iridium(IV) oxide [P4₂/mnm, No. 136], Ag interstitial migration
functional: optB86b-vdW on r2SCAN geometries
remark: not checked against measurements; a structure wasn't relaxed in its final electronic state
migration barrier Em (∥ [001]): 0.05 eV
3D migration barrier: 2.48 eV
solution energy at the highest saddle point, relative to bulk Ag: 5.73 eV

dysprosium sesquioxide [Ia3̄, No. 206], Ru in an interstitial position
functional: r2SCAN with HSE06 band edges
remark: a lower state may be missing; such peaks were too low in GaN
emission maximum assuming radiative hole capture by a center of charge +1: 2.21 eV

the reaction Al(EtCp)Cl2* → Al(EtCp)Cl* + Cl* on Al-terminated Ni2Al3(10-11)
functional: r2SCAN+rVV10//rev-vdW-DF2
remark: this method puts whole depositions too far uphill
reaction energy at infinite separation of the adsorbed species: -0.15 eV

HfO₂ (amorphous, 6.7 surface OH per nm²), Br atom (bonded to Hf of the surface; accepting an H bond from O) of reacted SiBr4 (split into Br3Si (on O) and Br (on Hf)), coverage = 0.84/nm2
functional: PBEsol ΔSCF on r2SCAN+rVV10 geometries
remark: not checked against measurements; one small patch, and a learned potential made the glass; other products may be lower
Br 3d5/2 core-electron binding energy shift (ΔCEBE) relative to Br bound to Si in an isolated SiBr₄ molecule: -3.70 eV

α-cristobalite SiO2(101) with 4.9 single silanols per nm², band of the Si-O stretch of OH bonded to Si (mixed with the bend of OH bonded to Si; motion of the slab's own bonds; the lower in wavenumber of 2 such; one mode per cell) at the reacting site before the step Zr-O-H* + Hf(NMe2)4 → Zr-O-Hf(NMe2)3* + HNMe2 (earlier: ZrCl4 binds at O-H and loses Cl as HCl, then H2O replaces the grafted group's Cl with OH, releasing HCl (three times)), 1.6 nm² cell
functional: DFT (PBEsol)
average length of the bonds undergoing the stretching vibration: 1.621 Å

a-InGaZnO₄ terminated by OH at an areal density of 6.9 nm⁻², band of the Si-H stretch of SiH2 bonded to N and O (the lower in wavenumber of 2 such; one mode per cell) at the reacting site before the step O-SiH2(NHtBu)* + H2O → O-SiH2(OH)* + tBuNH2 (earlier: SiH2(NHtBu)2 binds at O-H and loses NHtBu as tBuNH2), 1.2 nm² supercell
functional: r2SCAN+rVV10
remark: one small patch, and a learned potential made the glass
average length of the bonds undergoing the stretching vibration: 1.493 Å
axial component of the bond's Cartesian interatomic force constant: 15.3 eV/Å²

O/Ru(0001) at θ = 1/4 ML, hcp hollow sites, (2×2), band of the skeletal bend at N bonded to two C and two Ru (mixed with the antisymmetric Ru-N stretch of N bonded to two C and two Ru; the lower in wavenumber of 2 such; one mode per cell) at the reacting site after the step SiMe3(NMe2) → SiMe3* + NMe2*, 1.0 nm² supercell
functional: r2SCAN+rVV10
remark: the product may have lower forms
relative weight of the specified vibration in the band: 42 %

gallium mononitride, Ca substituting for Ga paired with Li in an interstitial position, charge +1, spin 1/2, about Cs symmetry, nucleus: Ga with 4 N at 1.93 to 1.95 Å, 3.27 Å from the atom with the most spin
functional: HSE06 hybrid DFT
remark: the isotropic part lacks core polarization
A_iso(⁶⁹Ga): -9.38 MHz
⁶⁹Ga anisotropic hyperfine parameter b (A∥ = a + 2b): 0.56 MHz